{"formula": "PbSiSb2", "sg": "R3m", "xc": "PBE+D3", "density of states within about 0.2 eV of the Fermi level [states/eV per atom]": 0.410, "mean Fermi velocity [10⁵ m/s]": 6.477}
{"formula": "HfO6Ta2", "sg": "P-3m1, no. 164", "xc": "optB86b-vdW+U", "density of states within about 0.2 eV of the Fermi level [states/eV per atom]": 0.280}
{"formula": "AlBaFS2", "sg": "P4/mmm, no. 123", "xc": "DFT (LDA)", "remark": "doubtful", "density of states within about 0.2 eV of the Fermi level [states/eV per atom]": 0.017}
{"formula": "IrLa2Pd3Sn4", "sg": "P4mm, no. 99", "xc": "DFT-PBE", "density of states within about 0.2 eV of the Fermi level [states/eV per atom]": 0.615}
{"formula": "RbC8", "sg": "P6/mmm", "xc": "DFT-r2SCAN", "density of states within about 0.2 eV of the Fermi level [states/eV per atom]": 0.224}
{"formula": "Li2Ga", "sg": "Cmcm", "case": "+0.5% biaxial strain in the (010) plane", "xc": "DFT-PBEsol", "density of states within about 0.2 eV of the Fermi level [states/eV per atom]": 0.243, "energy relative to the unstrained cell [meV/atom]": 0.125, "mean in-plane stress, positive in tension [GPa]": 0.285}
{"formula": "AgCuO4", "sg": "Amm2, no. 38", "xc": "DFT-PBE", "density of states within about 0.2 eV of the Fermi level [states/eV per atom]": 0.796}
{"formula": "BrCdI2K", "sg": "P4/mmm, no. 123", "xc": "AM05", "remark": "doubtful", "density of states within about 0.2 eV of the Fermi level [states/eV per atom]": 0.032}
{"formula": "Co3NiCu3Zn", "sg": "P-6m2", "case": "at 6 GPa", "xc": "DFT-r2SCAN", "density of states within about 0.2 eV of the Fermi level [states/eV per atom]": 0.641, "spin polarisation near the Fermi level [%]": -50.14, "largest spin moment on one atom [μB]": 1.763}
{"formula": "rock-salt TiN", "sg": "Fm-3m", "xc": "rSCAN", "density of states within about 0.2 eV of the Fermi level [states/eV per atom]": 0.409, "mean Fermi velocity [10⁵ m/s]": 7.279}
{"formula": "NbS4V", "case": "2D sheet, -2% uniaxial strain along a shortest lattice vector", "xc": "WC", "density of states within about 0.2 eV of the Fermi level [states/eV per atom]": 0.609, "spin polarisation near the Fermi level [%]": -21.21, "largest spin moment on one atom [μB]": 0.810}
{"formula": "Hf3NbN4", "sg": "R-3m", "case": "-3% biaxial strain in the (0001) plane", "xc": "RPBE", "remark": "doubtful", "density of states within about 0.2 eV of the Fermi level [states/eV per atom]": 0.357}
{"formula": "MoNiTaW", "sg": "F-43m, no. 216", "xc": "LAK", "density of states within about 0.2 eV of the Fermi level [states/eV per atom]": 0.992, "mean Fermi velocity [10⁵ m/s]": 3.072}
{"formula": "ordered PtGe0.4Si0.6", "sg": "C2/m, no. 12", "xc": "DFT-r2SCAN", "density of states within about 0.2 eV of the Fermi level [states/eV per atom]": 0.342}
{"formula": "tungsten mononitride (WN)", "sg": "P63/mmc, no. 194", "case": "-3% biaxial strain in the (0001) plane", "xc": "DFT-PBE", "density of states within about 0.2 eV of the Fermi level [states/eV per atom]": 0.339, "energy relative to the unstrained cell [meV/atom]": 49.25, "mean in-plane stress, positive in tension [GPa]": -26.81}
{"formula": "CGeSn2", "sg": "Pmn21, no. 31", "case": "at 2 GPa", "xc": "DFT (LDA)", "density of states within about 0.2 eV of the Fermi level [states/eV per atom]": 0.070}
{"formula": "Co3Pd2Ni2", "sg": "R3m", "case": "+0.8% biaxial strain in the (0001) plane", "xc": "DFT-PBE", "density of states within about 0.2 eV of the Fermi level [states/eV per atom]": 1.333, "spin polarisation near the Fermi level [%]": -73.35, "largest spin moment on one atom [μB]": 1.869, "energy relative to the unstrained cell [meV/atom]": 1.909, "mean in-plane stress, positive in tension [GPa]": 2.938}
{"formula": "Ni2AsI", "sg": "R3m", "case": "at 2 GPa", "xc": "DFT-PBE", "density of states within about 0.2 eV of the Fermi level [states/eV per atom]": 0.973, "mean Fermi velocity [10⁵ m/s]": 3.839}
{"formula": "SnSi3C2Ge2", "sg": "P3m1", "xc": "DFT (LDA)", "density of states within about 0.2 eV of the Fermi level [states/eV per atom]": 0.196}
{"formula": "MgRhP2", "sg": "R3m", "xc": "DFT-PBE", "density of states within about 0.2 eV of the Fermi level [states/eV per atom]": 0.536, "mean Fermi velocity [10⁵ m/s]": 4.845}
{"formula": "Co2MoP4V", "sg": "P-6m2, no. 187", "case": "+3% uniaxial strain along [0001]", "xc": "DFT (LDA)", "density of states within about 0.2 eV of the Fermi level [states/eV per atom]": 0.430, "energy relative to the unstrained cell [meV/atom]": 10.09, "uniaxial stress, positive in tension [GPa]": 8.766}
{"formula": "CNTiW", "sg": "R3m, no. 160", "xc": "WC", "density of states within about 0.2 eV of the Fermi level [states/eV per atom]": 0.336, "mean Fermi velocity [10⁵ m/s]": 6.233}
{"formula": "PdSn", "sg": "Pnma", "case": "+1% biaxial strain in the (100) plane", "xc": "DFT-r2SCAN", "density of states within about 0.2 eV of the Fermi level [states/eV per atom]": 0.239, "mean in-plane stress, positive in tension [GPa]": 0.924}
{"formula": "AlC2GaHf4", "sg": "P-6m2, no. 187", "xc": "DFT-PBEsol", "density of states within about 0.2 eV of the Fermi level [states/eV per atom]": 0.296}
{"formula": "AsRbSe2Sr3", "sg": "P4/mmm, no. 123", "case": "-1% biaxial strain in the (001) plane", "xc": "revPBE", "density of states within about 0.2 eV of the Fermi level [states/eV per atom]": 0.213}
{"formula": "In2LiRu", "sg": "Fm-3m, no. 225", "xc": "DFT-PBEsol", "density of states within about 0.2 eV of the Fermi level [states/eV per atom]": 0.492, "mean Fermi velocity [10⁵ m/s]": 6.467}
{"formula": "HfTi3N4", "sg": "Pm-3m", "case": "on the lattice of HfCr3N4", "xc": "DFT-r2SCAN", "density of states within about 0.2 eV of the Fermi level [states/eV per atom]": 0.382}
{"formula": "cobalt monoboride (CoB)", "sg": "P63/mmc, no. 194", "xc": "LAK", "density of states within about 0.2 eV of the Fermi level [states/eV per atom]": 0.204, "mean Fermi velocity [10⁵ m/s]": 4.678}
{"formula": "AsCu2PSi", "sg": "P4mm, no. 99", "xc": "DFT (LDA)", "remark": "doubtful", "density of states within about 0.2 eV of the Fermi level [states/eV per atom]": 0.315}
{"formula": "MoN3W2", "sg": "P-6m2, no. 187", "case": "-2% uniaxial strain along [1-100]", "xc": "DFT-PBE", "density of states within about 0.2 eV of the Fermi level [states/eV per atom]": 0.533, "energy relative to the unstrained cell [meV/atom]": 6.934, "uniaxial stress, positive in tension [GPa]": -11.23}
{"formula": "FeNi2Si", "sg": "Fm-3m, no. 225", "case": "on the lattice of Ru2FeSi", "xc": "DFT-r2SCAN", "density of states within about 0.2 eV of the Fermi level [states/eV per atom]": 0.649, "mean Fermi velocity [10⁵ m/s]": 4.132, "spin polarisation near the Fermi level [%]": -34.86, "largest spin moment on one atom [μB]": 3.188}
{"formula": "BaSrGa8", "sg": "C2/m", "case": "-1% uniaxial strain along [100]", "xc": "DFT-PBE", "density of states within about 0.2 eV of the Fermi level [states/eV per atom]": 0.260, "energy relative to the unstrained cell [meV/atom]": 0.468, "uniaxial stress, positive in tension [GPa]": -0.674}